First-principles data

Crystal  Space group  Theory  Result
Cu$_{3}$Co$_{3}$Te$_{8}$  R-3m, #166  r²SCAN  formation energy per atom -0.12 eV atom⁻¹
skutterudite PrRu4Sb12  -  r²SCAN  zz component of the Pr electric-field-gradient tensor in its principal axis system 0.00 ×10²¹ V/m²; zz component of the Ru electric-field-gradient tensor in its principal axis system 5.73 ×10²¹ V/m²; EFG asymmetry (Ru) 0.00; Ru quadrupolar coupling constant C$_{Q}$ (absolute value) 63.8 MHz; maximum ruthenium nuclear quadrupole resonance (NQR) frequency 19.1 MHz; zz component of the Sb electric-field-gradient tensor in its principal axis system -19.1 ×10²¹ V/m²
Gd$_{3}$(BO$_{3}$)$_{2}$F$_{3}$  C2/c, #15  HSE06  theoretical minimum direct band gap 7.42 eV
C8H6Br2O4  P21/c  r²SCAN+rVV10  second-order elastic constant C$_{46}$ -3.4 GPa
TlCdPuCl$_{6}$  P-31c, #163  r²SCAN+rVV10  distance between the nearest cadmium and chlorine atoms 2.63 Å; distance between the nearest plutonium and chlorine atoms 2.73 Å; distance between the nearest thallium and chlorine atoms 3.15 Å
CaCu$_{2}$Sn  P6$_{3}$/mmc, #194  r²SCAN  plasma frequency 5.19 eV; v$_{F}$,rms 7.91 ×10⁵ m/s; bulk resistivity × electron mean free path 15.6 ×10⁻¹⁶ Ω m²; lowest free-carrier plasma energy 3.04 eV; maximum plasma frequency 5.98 eV; product of bulk resistivity and mean free path (ρ$_{0λ}$) along the optimal axis 12.4 ×10⁻¹⁶ Ω m²
Fr$_{2}$Te  Fm-3m, #225  r²SCAN+rVV10  average Bader volume of Fr 48.7 Å^3; average Bader volume of Te 65.2 Å^3
Pd$_{5}$ZnAl$_{2}$  Pbam, #55  r²SCAN  worst-axis ρ$_{0λ}$ 25.4 ×10⁻¹⁶ Ω m²